DFT results

r2SCAN predicts that DyFeC2 [Amm2] has an elastic constant (C44) of 120 GPa, an elastic constant (C55) of 76.2 GPa and an elastic constant (C66) of 80.4 GPa.

r2SCAN gives MgAg3Ga6 [Cmc21] a states at the Fermi level per eV per atom of its element (Ag 4d) of 0.060, a states at the Fermi level per eV per atom of its element (Ga 4s) of 0.092 and a states at the Fermi level per eV per atom of its element (Ga 4p) of 0.34.

r2SCAN+rVV10 gives CsRbPdSe2 [Imm2] a hole mass (along b) of 0.95 m_e, a hole mass (along a) of 1.1 m_e and a hole mass (along c) of 3.2 m_e.

r2SCAN gives Rh2SnP [Pmmn] a calculated band gap of 0.00 eV.

r2SCAN+U predicts that K3Sr2UO6 [C2/m] has an energy above hull of 0.0 meV/atom and a density of 4.92 g/cm³.

r2SCAN gives RbGaO2 [Pbca] a distance to the next valence band of 0.00 eV.

r2SCAN gives Ba4B2ON4 [Cmce] a hole mass (along c) of 1.1 m_e and a hole mass (along b) of 1.1 m_e.

HSE06 gives ScHf5N3 [C2/m] a calculated band gap of 0.00 eV.